Computed values

compound & space group & case & method & result \\
\hline
Y$_2$GeS & R$\bar{3}$m, #166 & - & r2SCAN & density 4.97 g/cm³; energy above competing phases 36 meV/atom; cohesive energy 5.46 eV/atom; states at Fermi level 0.17 per eV per atom \\
C49 HfSi2 & Cmcm & interstitial Si & r2SCAN & binding energy of one added Si atom -3.68 eV; volume that one added Si atom takes up 14.5 Å³; change of the cell's net moment with one Si atom added 0.00 μB \\
Hf$_4$NiGa (211) surface & P4/mcc, #124 & - & r2SCAN & work function 4.15 eV \\
ZrTi$_2$Te & I$\bar{4}$, #82 & - & r2SCAN & volume 20.1 Å³/atom \\
Y$_3$Ni$_2$In$_3$ & P$\bar{6}$2m, #189 & - & r2SCAN & volume 22.0 Å³/atom \\
BaLaInO4 & Pca21 & - & r2SCAN & net magnetic moment 0.00 μB/atom \\
FeAl3Si2 & Pbcn & - & r2SCAN & mean energy of a set of vacancies 1.27 eV \\
Mn$_3$Al$_2$Ge & P4/mmm, #123 & - & r2SCAN, from the Fermi surface & mean plasma frequency 3.47 eV \\